Within ωB97M-V//ωB97X-D3(BJ), the gas-phase dissociation GeMe2Br⁻ → GeMe2 + Br⁻ (remark: not checked against measurements; a structure keeps a stray imaginary mode) is found to have a reaction energy for dissociation at 0 K of 1.36 eV.
Within PBE0-D3(BJ)/SMD//B3LYP-D4, the aqueous oxidation of the Si-Si bond of SiH(OH)-SiH2 in the ring SiH(OH)(SiH2)4 (a cluster model of amorphous silicon) by H2O2 (microsolvated by 3 additional H2O, c(etchant) = 1 mol/L, oxidation in multiple steps) (remark: this method missed its lab check) is found to have a complexation free energy at 25 °C (reactant complex minus separated reactants) of 18.6 kJ/mol, a Gibbs free energy of the first transition state (Si-O bond formation and 3 H transfers) relative to the separated reactants at 25 °C of 69.7 kJ/mol, a ΔG(separated reactants → intermediate adduct) at 25 °C of 65.1 kJ/mol, a ΔG‡ of TS2 for Si–O formation with Si–Si cleavage, O–O cleavage and H transfer at 25 °C, measured from the separated reactants of 72.4 kJ/mol and a Gibbs energy ΔG of the post-reactive complex relative to the reactants at infinite separation (25 °C) of -489.7 kJ/mol.
Within r2SCAN, an arsenic substitutional adjacent to interstitial silicon in diamond cubic silicon (Fd-3m, No. 227) (lowest-energy configuration for each charge state) (remark: the pair may not be bound) is found to have a relaxation volume in charge state +3 with the Fermi level at the valence band maximum of 15.8 Å3, an Ω$_{rel}$ for q = +3 with E$_F$ at the conduction-band minimum of 7.3 Å3, a lowest (most negative or least positive) strain derivative of the formation energy among defect orientations, (001) biaxial tension, charge state +3, Fermi level at the valence band maximum of -127 meV/%, a (dE_f/dε_∥)_max over orientations, (001) biaxial strain, tension positive, q = +3, E$_F$ = E$_{VBM}$ of -107 meV/%, a lowest slope of formation energy vs. tensile strain among defect orientations, uniaxial stress along [110], charge +3, Fermi level at the valence band maximum of -60 meV/% and a max. dE_f/dε over orientations (uniaxial stress ∥ [110], tensile ε > 0, q = +3, E$_F$ = E$_{VBM}$) of -45 meV/%.
The oxygen interstitial in wurtzite aluminum nitride (P6$_3$mc, No. 186) (charge -1, spin 1/2, about Cs symmetry, nucleus: Al with 4 N at 1.77 to 1.91 Å, 1.77 Å from the atom with the most spin) was studied in PBEsol on HSE06 geometries (remark: this charge is never the stable one; the sign means little, as η is near 1), where its ²⁷Al quadrupolar coupling constant equals 8.52 MHz.
Within rev-vdW-DF2, O substituting for one Mo atom at a depth of 3.1 Å in Si-terminated tetragonal MoSi$_2$(112) (O moves off-site on relaxation) (remark: this method missed its lab check on pure metals) is found to have a formation energy of substitutional O on the Mo site relative to H$_2$O(g) − H$_2$(g) and Mo(s) of 2.86 eV and an E$_{seg}$ (vs. equivalent site 5.0 Å deep, negative when this site is preferred) of -0.78 eV.
The reaction hexyne → C6H9* + H* (by C-H scission; hexyne = 3-hexyne) on bare W(110) (1.13 nm² cell) was studied in optB88-vdW//r2SCAN+rVV10 (remark: r2SCAN+rVV10 missed its lab check on barriers), where its reaction barrier from the adsorbed state equals 0.55 eV and its transition-state energy relative to the separated reactants equals -3.75 eV.
Within LDA, rock-salt ZnO doped with 25 at.% Sr (cation basis) (unstressed, disorder represented by a single Zn$_{36}$Sr$_{12}$O$_{48}$ quasirandom cell) (remark: the same calculation in r2SCAN+rVV10 missed its lab check) is found to have an energy difference from the wurtzite phase, E − E$_{wurtzite}$ of 149.3 meV per formula unit.
gaseous GeFBr2⁺ (singlet, cation of: dibromofluorogermyl radical) was studied in ωB97X-D3(BJ), where its Hirshfeld charge on Ge equals 0.71 e, its Hirshfeld charge on F equals -0.13 e and its Hirshfeld charge on each Br atom equals 0.21 e.